Simulation summary

When N replacing O, plus added F, near the interface of an amorphous SiO2 layer on amorphous InGaZnO4 (3.0 Å from interface 1 on the amorphous InGaZnO4 side) is calculated with r2SCAN meta-GGA (remark: one site in one model; one charge is only metastable; the glass itself may hold the carrier; includes a wider rearrangement of the stack; an unsure charge correction; its depth differs with its charge; the same calculation in HSE06 missed its lab check), the transition level above valence band of amorphous InGaZnO4 (+6/+4) is -0.78 eV and the transition level above valence band of amorphous InGaZnO4 (+4/-2) is 1.63 eV.